Simulation summary

| Compound | Space group | Functional | net magnetic moment μ [μ_B/atom] |
|---|---|---|---|
| Br6Cs2ScTl | Fm-3m | r²SCAN+rVV10 | 0.0 |